First-principles data

a single Al adatom at a close-packed step of Mo(110); transition-state theory on RPBE with r²SCAN+rVV10's prefactor (remark: the same calculation in r2SCAN+rVV10 missed its lab check on barriers); terrace site-to-site jump frequency per path at 25 °C: 92000 s⁻¹; terrace site-to-site jump frequency per path at 100 °C: 3.2e+06 s⁻¹; terrace site-to-site jump frequency per path at 250 °C: 1.8e+08 s⁻¹; terrace site-to-site jump frequency per path at 400 °C: 1.7e+09 s⁻¹
single Ir adatom at a B-type step on Ir(111); transition-state theory on RPBE with r²SCAN+rVV10's prefactor (remark: the same calculation in r2SCAN+rVV10 missed its lab check on barriers); terrace site-to-site jump frequency per path at 25 °C: 1.2e+06 s⁻¹; terrace site-to-site jump frequency per path at 100 °C: 2.1e+07 s⁻¹; terrace site-to-site jump frequency per path at 250 °C: 5.9e+08 s⁻¹; terrace site-to-site jump frequency per path at 400 °C: 3.8e+09 s⁻¹
a single Rh adatom at an A step (with a square microfacet), with Ti in every second site of its edge, of Rh(111); transition-state theory on RPBE with PBEsol's prefactor (remark: the same calculation in r2SCAN+rVV10 missed its lab check on barriers; the added element's arrangement is assumed); terrace site-to-site jump frequency per path at 25 °C: 5.4e+08 s⁻¹; terrace site-to-site jump frequency per path at 100 °C: 2.9e+09 s⁻¹; terrace site-to-site jump frequency per path at 250 °C: 1.9e+10 s⁻¹; terrace site-to-site jump frequency per path at 400 °C: 5.6e+10 s⁻¹
single Cu adatom at an W-substituted A-type step of Cu(111), with every second edge atom replaced by W; transition-state theory on PBEsol (remark: the same calculation in r2SCAN+rVV10 missed its lab check on barriers; the added element's arrangement is assumed; only a scale, as the barrier is under 3 kT); terrace site-to-site jump frequency per path at 250 °C: 2.1e+11 s⁻¹; terrace site-to-site jump frequency per path at 400 °C: 3.6e+11 s⁻¹
one adsorbed Al atom at an A-type step (square, {100}-like step face) on Al(111); transition-state theory on r²SCAN+rVV10 (remark: this method missed its lab check on barriers; only a scale, as the barrier is under 3 kT); terrace site-to-site jump frequency per path at 25 °C: 1.1e+12 s⁻¹; terrace site-to-site jump frequency per path at 100 °C: 1.3e+12 s⁻¹; terrace site-to-site jump frequency per path at 250 °C: 1.6e+12 s⁻¹; terrace site-to-site jump frequency per path at 400 °C: 1.7e+12 s⁻¹
a single Cu adatom at a B step (with a triangular microfacet) of Ru(0001); transition-state theory on RPBE with PBEsol's prefactor (remark: the same calculation in r2SCAN+rVV10 missed its lab check on barriers; only a scale, as the barrier is under 3 kT); terrace site-to-site jump frequency per path at 250 °C: 2e+11 s⁻¹; terrace site-to-site jump frequency per path at 400 °C: 3.3e+11 s⁻¹